First-principles data

- lone phosphorus adatom on monolayer WSe2: rev-vdW-DF2 (remark: not checked against measurements) ΔE_ads from the free atom (negative = exothermic) -0.520 eV
- a single Zr adatom on bare InP(110): DFT (PBEsol) (remark: the same calculation in r2SCAN+rVV10 missed its lab check on metal adatoms; the adatom is metastable, as it's lower once it enters or rearranges the surface; it lies within the top layers, so is no ordinary adatom) ΔE_ads from the free atom (negative = exothermic) -5.535 eV
- isolated Ir adatom on the fully condensed, siloxane-capped α-quartz SiO2(0001) surface: DFT (PBEsol) (remark: the same calculation in r2SCAN+rVV10 missed its lab check on metal adatoms) ΔE_ads from the free atom (negative = exothermic) -1.843 eV
- one Mn adatom on a single-layer h-BN sheet: rev-vdW-DF2 (remark: the same calculation in r2SCAN+rVV10 missed its lab check on metal adatoms; a closer site of lower spin may have been missed) ΔE_ads from the free atom (negative = exothermic) -0.160 eV
- one Sn atom adsorbed on Si(111) with each topmost Si atom capped by a single H: r2SCAN+rVV10 (remark: this method missed its lab check on metal adatoms; it has partly or wholly broken a bond of the surface) ΔE_ads from the free atom (negative = exothermic) -1.550 eV
- a single Ti adatom on Ta(110) under 3% of biaxial tension: r2SCAN+rVV10 (remark: this method missed its lab check on metal adatoms; functionals disagree on its spin) ΔE_ads from the free atom (negative = exothermic) -4.613 eV
- hafnium adatom on rhodium (110): r2SCAN+rVV10 (remark: this method missed its lab check on metal adatoms; the adatom is metastable, as it's lower once it enters or rearranges the surface; the slab's magnetism may be an artefact) ΔE_ads from the free atom (negative = exothermic) -8.383 eV
- a single Pd adatom on bare RuAl(110): rev-vdW-DF2 (remark: the same calculation in r2SCAN+rVV10 missed its lab check on metal adatoms) ΔE_ads from the free atom (negative = exothermic) -3.962 eV
- manganese adatom on platinum (111): RPBE (remark: the same calculation in r2SCAN+rVV10 missed its lab check on metal adatoms) ΔE_ads from the free atom (negative = exothermic) -3.530 eV
- a single Zn adatom on bare β-Mo2N(001): rev-vdW-DF2 (remark: the same calculation in r2SCAN+rVV10 missed its lab check on metal adatoms) ΔE_ads from the free atom (negative = exothermic) -1.400 eV
- single cobalt adatom on Cu(111) whose surface layer is a quarter Zn: DFT (PBEsol) (remark: the same calculation in r2SCAN+rVV10 missed its lab check on metal adatoms; the added element's arrangement is assumed) ΔE_ads from the free atom (negative = exothermic) -3.379 eV
- a single H adatom on Mo(211): r2SCAN+rVV10 (remark: not checked against measurements; the slab's magnetism may be an artefact) ΔE_ads from the free atom (negative = exothermic) -3.240 eV
- Al monomer on the bare WC(0001) surface with W termination: r2SCAN+rVV10 (remark: this method missed its lab check on metal adatoms) ΔE_ads from the free atom (negative = exothermic) -3.461 eV
- lone O adatom on an octahedrally coordinated (1T) PtS2 monolayer: HSE06+D3(BJ)//r2SCAN+rVV10 (remark: not checked against measurements) ΔE_ads from the free atom (negative = exothermic) -3.543 eV
- a single W adatom on two layers of pseudomorphic Cu on Ir(111): RPBE (remark: the same calculation in r2SCAN+rVV10 missed its lab check on metal adatoms; the adatom is metastable, as it's lower once it enters or rearranges the surface; it's partly embedded in the top layer; functionals disagree on its spin; the added element's arrangement is assumed) ΔE_ads from the free atom (negative = exothermic) -2.916 eV
- a single O adatom on bare GaAs(110): DFT (PBEsol) (remark: not checked against measurements) ΔE_ads from the free atom (negative = exothermic) -4.940 eV